the gas-phase MoH(O)₂Br + SiH₄ ligand-exchange product complex before dissociation into MoH₂(O)₂ and SiH₃Br (spin singlet) was studied in ωB97X-D3(BJ), where its scissile Mo–Br bond distance equals 2.75 Å, its Mayer bond order of the Mo–Br bond broken in the reaction equals 0.45, its scissile Si–H bond distance equals 2.62 Å, its Mayer bond order of the Si–H bond broken in the reaction equals 0.03, its Mo–H distance (bond formed in the reaction) equals 1.72 Å and its Mo–H Mayer BO (bond made in the reaction) equals 0.88.